First-principles data

Compound & Symmetry & Case & Theory & Result \\
\hline
orthorhombic Be13 C5 N2 & Pnnm & V_N^0 defect & r²SCAN & change in total supercell magnetisation on introducing a vacancy 0.00 Bohr magnetons \\
hexagonal Ge7 Ni18 Si2 & P-6m2 & - & r²SCAN & K0 175 GPa \\
monoclinic Ag2 Mg1 S4 Se4 Sn3(100) & C2/m & - & r²SCAN & surface energy 0.3 J m⁻² \\
Cs4NaSnWO3F9 & P21/m & (10-2) surface & r²SCAN & surface energy 0.2 J m⁻² \\